Simulation summary

## HCOOH(ads) on Ru(101̄5)
rev-vdW-DF2 results
remark: some starts fell apart, so it may be short-lived
closest O(ads)–Ru(surf) contact: 2.01 Å
closest C(ads)–Ru(surf) contact: 2.15 Å
d_max(O-C) within the adsorbate: 1.44 Å
adsorbate C–H bond length: 1.10 Å
adsorbate O–H bond length: 0.98 Å

## zinc-blende SiGe (space group F-43m), vacancy of Si, an ordered alloy, in its lowest form at each charge
DFT (r2SCAN) results
remark: the spin is unsure; not checked against measurements
V_rel (q = 0): -15.7 Å^3
lowest (most negative or least positive) strain derivative of the formation energy among defect orientations, (001) biaxial tension, q = 0: 21 meV/%
max. slope of formation energy vs. (001) biaxial tensile strain across orientational variants of the defect, charge 0: 281 meV/%
rate of change of the formation energy with uniaxial-stress tensile strain along [110], q = 0, lowest value over orientations: 10 meV/%
strain derivative of the defect formation energy for uniaxial stress along [110] (tensile strain positive), charge state 0, maximum over defect orientations: 136 meV/%

## amorphous SiO₂ surface with OH at an areal density of 4.1 nm⁻², Si atom (in a molecule with no bond to the surface; bonded to 2 N and 2 C) of intact adsorbed SiMe2(NMe2)2, adsorbed at a surface density of 0.69 × 10¹⁴ per cm²
r²SCAN on r²SCAN+rVV10 geometries results
remark: one small patch, and a learned potential made the glass; the surface is metastable, as it has a lower form
ground-state partial charge on Si from Bader analysis: 2.92 e
final-state Bader charge of Si, including the core-hole charge: 2.41 e
gain in QTAIM electron population of the adsorbate due to the core hole (exaggerates the charge transfer): 0.08

## H₂ dissociation (H₂* → 2 H*) on Mo(110) with 1.7 preadsorbed Cp ligands per nm², 1.75 nm² surface supercell
RPBE//rev-vdW-DF2 results
remark: the clean surface's cell may differ in width
difference in gas-referenced transition-state energy between the covered and clean surfaces (covered − clean): 0.06 eV

## a (101) superlattice of rutile TiO2 and HfO2, 1 and 1 cation planes in turn, stress-free, space group Pc, the ideal rutile cell's axes, single domain at 0 K and fixed strain
r²SCAN+rVV10 with PBEsol's Born charges and ε∞ results
remark: this method missed its lab check; the cell is polar, so this may be a frozen ferroelectric's response; undoped rutile TiO2 comes out much too soft
average static permittivity ⟨ε_s⟩: 44.8
total (electronic + ionic) out-of-plane dielectric constant: 47.4
static dielectric tensor component ε_aa: 38.9
ε_b(0): 48.0
c-axis static κ: 47.5

## gas-phase reaction Al(C2H5)2(dmap) → Al(C2H5)(dmap) + C2H5, dmap: 1-dimethylamino-2-propoxide
a collision-limit estimate on r²SCAN-D4//PBE0-D3(BJ) with Lindemann falloff results
remark: not checked against measurements
log10(k_max / s⁻¹) at 300 °C in 100 Pa N₂, with k_max an upper bound on the rate constant: -7.7

## the aqueous cleavage of the Al-O bond of Al(OH)2(H2O)-OSi(OH)3 (a cluster model of a silicate of Al) by H2PO4⁻, 3 further explicit waters, etchant at 1 mol/L, a path on which the metal first binds the new group
ωB97M-V/SMD//B3LYP-D4 results
remark: this method missed its lab check; includes the metal's uptake of water; the metal may hold too few waters; forms with a further bridge, which can be much lower, were left out
Gibbs free energy of the reactant complex relative to the separated reactants at 25 °C: -25.4 kJ mol⁻¹
Gibbs free energy of the first transition state (Al-O bond formation and H transfer) relative to the separated reactants at 25 °C: -3.4 kJ mol⁻¹
free energy of intermediate 1 (bond not yet cleaved, new ligand other than water bound to the metal) at 25 °C with respect to the separated reactants: -56.2 kJ mol⁻¹
ΔG(separated reactants → Int2) at 25 °C, with the bond still intact and a new ligand other than water on the metal: -20.2 kJ mol⁻¹
ΔG(TS3, Al–O cleavage) vs. separated reactants at 25 °C: -13.0 kJ mol⁻¹
Gibbs free energy of the product complex relative to the separated reactants at 25 °C: -37.1 kJ mol⁻¹

## 4H-silicon carbide, diffusion of Si-site S via Si vacancies, path: the lowest for long-range travel within one plane, charge -2
DFT (PBEsol) results
remark: a rival form or path lies close; not checked against measurements
migration volume (positive if pressure raises the barrier): 1.5 Å^3
slope of migration energy vs. tensile biaxial strain in the (001) plane: -72 meV/%
minimum strain derivative of the migration barrier over orientations, uniaxial stress along [100] (tensile strain positive): -76 meV/%
upper limit over orientations of the slope of hopping barrier versus tensile strain, uniaxial loading along [100]: 46 meV/%

## amorphous In-Ga-Zn oxide (In:Ga:Zn = 3:1:1), O atom (neighbours Ga at 1.85 Å (which has 4 O), Ga at 2.02 Å (5 O), In at 2.04 Å (4 O); 2.77 Å from the defect) at interstitial H (charge -1; as H on metal; nearest metals In at 1.8 Å, In at 2.2 Å, Ga at 2.6 Å, In at 2.8 Å and In at 3.4 Å)
DFT (r2SCAN) results
remark: not checked against measurements; a learned potential made the glass; usually not the lowest form at this charge; includes a lasting rearrangement of the glass; without the cell's charged background, about 0.2 eV higher per unit of positive charge; with the core hole its sign may differ
initial-state O 1s core-level binding energy shift relative to the O average in the defect-free film: -0.34 eV
initial-state ΔBE(O 1s) vs. the same atom without the defect: -0.77 eV

## gas-phase reaction Cd(OtBu)2 → Cd(OtBu) + OtBu
a collision-limit estimate on r²SCAN-D4//PBE0-D3(BJ) results
remark: not checked against measurements
upper-limit estimate of log10(k_∞ / s⁻¹) at T = 200 °C: -10.3
upper-limit estimate of log10(k_∞ / s⁻¹) at T = 300 °C: -5.0
upper-limit estimate of log10(k_∞ / s⁻¹) at T = 400 °C: -1.3

## HfO₂ with the monoclinic P21/c structure, Ca acceptors on 9.38% of the cation sublattice, O-site vacancies (4.69%) providing charge compensation, no applied stress, one SQS realization with cell contents Hf₂₉Ca₃O₆₁
DFT (r2SCAN) results
remark: not checked against measurements
average high-frequency dielectric constant ε_∞: 4.35

## the gas-phase dissociation SiF2(NMe2) → SiF(NMe2) + F
CCSD(T)//ωB97X-D3(BJ) results
remark: not checked against measurements
BDE at 0 K: 4.46 eV